Calculated properties

Ca2Co3As4 (P-4m2) / r2SCAN+rVV10 / theoretical density 5.95 g/cc / formation energy ΔE_cp relative to the most competing phases 57 meV per atom / cohesive energy of the solid 4.14 eV atom⁻¹ / D(E_F) 0.50 per eV per atom